Computed values

Crystal & Space group & Method & Result \\
\hline
C20H14CdN16S2 & P-1 & r2SCAN+rVV10 & energy above hull 261 meV/atom; cohesive energy 5.04 eV/atom; density 1.91 g/cm³ \\
Mg3HfZn4 & I4/mmm & DFT (r2SCAN) & reflectance (450 nm) 57 %; reflectance (550 nm) 60 %; reflectance (633 nm) 62 %; reflectance (650 nm) 63 % \\
SnInAgTe$_{4}$ & I$\bar{4}$ & r2SCAN+rVV10 & electron density of states mass 0.49 m_e; effective density of conduction states at 300 K 8.5e+18 per cm³; distance to the next conduction band 0.42 eV; hole mass 0.46 m_e; hole density of states mass 1.1 m_e; effective density of valence states at 300 K 3.1e+19 per cm³ \\
CaRbSbCl$_{6}$ & P312 & r2SCAN+rVV10 & energy above hull 42 meV/atom; cohesive energy 3.44 eV/atom; density 2.60 g/cm³; formation energy with spin-orbit coupling -1.915 eV/atom \\
In$_{4}$PdMg & I4/mcm & DFT (r2SCAN) & interband ε2 (3 eV) 11; interband ε2 (5 eV) 3.5 \\
Ir$_{2}$CrTi$_{3}$ & Cmmm & DFT (r2SCAN) & net moment 0.0 μB per atom \\
PdAg2S & Cmcm & DFT (r2SCAN) & mean Bader charge (Pd) -0.03 e; mean Bader charge (Ag) 0.32 e; mean Bader charge (S) -0.61 e \\
Fe13Zn3 & Amm2 & DFT (r2SCAN) & resistivity times mean free path along worst axis 13.1 ×10⁻¹⁶ Ω m²; spin polarisation of current 85 % \\
Rh$_{12}$La$_{2}$Si$_{7}$ & P$\bar{6}$ & DFT (r2SCAN) & mean Bader basin volume (La) 19.0 Å³; mean Bader basin volume (Rh) 17.0 Å³; mean Bader basin volume (Si) 10.8 Å³ \\
YCuS2 & P2/m & r2SCAN shifted to the HSE06 gap & refractive index at long wavelengths 2.64; electronic permittivity 6.98; refractive index at 589 nm 2.91; birefringence at long wavelengths 0.090; birefringence at 589 nm 0.167; onset of direct absorption at 1 per μm 2.52 eV \\
Lu5Ge3O & I4/mcm & DFT (r2SCAN) & resistivity times mean free path along worst axis 63.2 ×10⁻¹⁶ Ω m²; spin polarisation of current 43 % \\
SnPtPd & P6$_{3}$/mmc & DFT (r2SCAN) & electrons per atom (filled shells, Pd 4d) 9.4; band centre from the Fermi level (filled shells, Pd 4d) -2.77 eV; electrons per atom (filled shells, Pt 5d) 9.1; band centre from the Fermi level (filled shells, Pt 5d) -3.64 eV; electrons per atom (filled shells, Sn 5s) 1.4; band centre from the Fermi level (filled shells, Sn 5s) -8.47 eV \\
C10H8BCl2N2 & P-1 & r2SCAN+rVV10 shifted to the HSE06 gap & refractive index at long wavelengths 2.92; electronic permittivity 8.51; refractive index at 589 nm 1.43; birefringence at long wavelengths 1.700; birefringence at 589 nm 1.008; onset of direct absorption at 1 per μm 0.39 eV \\
ErMgPd & P-62m & DFT (r2SCAN) & electrons per atom (filled shells, Er 5d) 2.2; band centre from the Fermi level (filled shells, Er 5d) -2.16 eV; electrons per atom (filled shells, Pd 4d) 9.4; band centre from the Fermi level (filled shells, Pd 4d) -3.55 eV \\
NiZnHgF$_{6}$ & P$\bar{3}$1c & r2SCAN+U & hole mass (in the ab plane) 7.5 m_e; hole mass (along c) 7.1 m_e \\
GaPdRh$_{2}$Sc$_{4}$ & R$\bar{3}$m & DFT (r2SCAN) & field gradient Vzz (Rh) -0.33 ×10²¹ V/m²; field gradient's asymmetry (Rh) 0.00; field gradient Vzz (Pd) -0.35 ×10²¹ V/m²; field gradient's asymmetry (Pd) 0.00; quadrupole coupling size (Pd) 5.59 MHz; highest NQR line (Pd) 1.68 MHz \\
Sn$_{4}$AsSeS$_{2}$ & P2/m & r2SCAN+rVV10 & reflectance (450 nm) 63 %; reflectance (550 nm) 64 %; reflectance (633 nm) 62 %; reflectance (650 nm) 61 % \\
half-Heusler SnPtU & - & DFT (r2SCAN) & density 12.4 g/cm³ \\
NbNi4Zn3 & R-3m & DFT (r2SCAN) & bulk modulus 177 GPa \\
PdCuSe$_{2}$ & Pmna & DFT (r2SCAN) & reflectance (450 nm) 34 %; reflectance (550 nm) 39 %; reflectance (633 nm) 44 %; reflectance (650 nm) 44 % \\
Na4Y3BiO8 & R-3m & DFT (r2SCAN) & mean electron mass 2.90 electron masses \\
Sn$_{2}$Sr$_{3}$O$_{7}$ & I4/mmm & hybrid DFT (HSE06) & calculated least direct gap 4.38 eV; calculated band gap with spin-orbit coupling 3.91 eV; calculated least direct gap with spin-orbit coupling 4.37 eV \\
C8H10Br3Cu2NO2 & P-1 & r2SCAN+rVV10 & energy of formation -0.3 eV per atom \\
CuNa$_{4}$KO$_{2}$Te & P4/mmm & DFT (r2SCAN) & energy of formation -1.2 eV per atom \\